DFT results

r²SCAN+rVV10 on rescaled PBEsol geometries run on Mo (molybdenum) in Im-3m, [010] step on the (100) surface, vicinal model: unreconstructed (701), single-height steps, terrace width = 10.9 Å (remark: this method missed its lab check; not converged with the slab's thickness or the k-mesh) finished: step formation energy per period = 16 meV